DFT results

Ge_Si[0] (site 3 of 6) in monoclinic C1 Ge7 Si8 [Cm, no. 8] (32-atom cell, from the pure elements) was studied in DFT-HSE06 (remark: doubtful: it includes the strain energy of another functional's geometry), where its defect formation energy equals 0.16 eV.
Within DFT-PBEsol, NbW3Mo6 [P21/m] is found to have a density of states within about 0.4 eV of the Fermi level of 0.532 states/eV per atom.
The (100) facet of tetragonal Na3 S4 Ta1 [I-42m, no. 121] (6.2 Å film) was studied in HISS, where its calculated band gap equals 4.03 eV.
Te_Bi in a sheet of Al1 Bi1 Se1 (1 in 12) was studied in DFT-HSE06, where its work function equals 3.47 eV.
Within DFT-PBEsol, BaSr4Au2O8 [I4/mmm] is found to have an energy of mixing from Ba5Au2O8 and Sr5Au2O8 in the I4/mmm structure of -7.116 meV/atom.
The (010) facet of monoclinic La2 Pt1 Sn2 [C2/m, no. 12] (7.0 Å film) was studied in BEEF-vdW (remark: doubtful: it includes the strain energy of another functional's geometry), where its surface energy equals 1.07 J/m².
Within DFT (LDA), monoclinic ordered Zn0.625Cd0.375S0.25Se0.5Te0.25 [Cm, no. 8] (remark: doubtful: the gap is so narrow that the bands may be inverted) is found to have a hole mass (harmonic mean over directions) of 0.128 m_e.
Within optB88-vdW, Sb substituting for Te (site 2 of 3) in Mo4S2Se3Te3 [P1] (1 in 6) (remark: doubtful: it includes the strain energy of another functional's geometry) is found to have a substitution energy of 1.23 eV.
Si substituting for In (site 1 of 4) in In4Te2SeS [R3m] (1 in 16) was studied in rVV10, where its substitution energy equals 1.34 eV.
The (001) facet of orthorhombic Pt2 Ta1 [Pnma, no. 62] (8.5 Å film) was studied in DFT-PBEsol, where its work function equals 4.26 eV.
Cs2AsP2 [C2/m] was studied in PET-OMat-S (machine-learned potential), where its energy of formation equals -0.46 eV per atom.
Sc_Ta (site 2 of 2) in monoclinic C3 Si2 Ta1 [Cm, no. 8] (1 in 6) was studied in r²SCAN+SOC, where its density of states within about 0.4 eV of the Fermi level equals 0.196 states/eV per atom.
Ga_In[0] (site 1 of 4) in triclinic ordered In0.5Ga0.5P0.75As0.25 [P1, no. 1] (32-atom cell) was studied in CAM-B3LYP, where its calculated widest gap near the Fermi level equals 3.742 eV and its calculated gap between filled and empty levels equals 3.742 eV.
Within r²SCAN+rVV10, H_i[0] in hexagonal N3 Y4 Zn1 [P6_3/mmc, no. 194] (48-atom cell, from the pure elements) is found to have a defect formation energy of -0.37 eV.
Within DFT (LDA), Mg_Ag (next to 5 Ag and 7 Al) in monoclinic Ag4 Al5 [C2/m, no. 12] (1 in 12) is found to have a density of states within about 0.4 eV of the Fermi level of 0.332 states/eV per atom.
Within DFT-HSE06, Al substituting for Si (4-fold site) in Ba2MgAu4Si3 [P-4m2] (1 in 12) (remark: doubtful: it includes the strain energy of another functional's geometry) is found to have a substitution energy of -0.40 eV.